Calculations on an In atom (bonded to 5 O; 3.42 Å from the defect) at an O vacancy holding two H (charge +2; as one H on metal and a hydroxyl; the missing O was bonded to 2 In and 1 Ga; nearest metals Ga at 1.8 Å, In at 2.1 Å, In at 3.0 Å, Ga at 3.7 Å and Ga at 3.7 Å) in amorphous form of InGaZnO4 with HSE06 on r²SCAN geometries (remark: such values missed their lab check, which had only other elements; a learned potential made the glass) yield a quadrupole coupling C_Q of ¹¹⁵In of 131 MHz.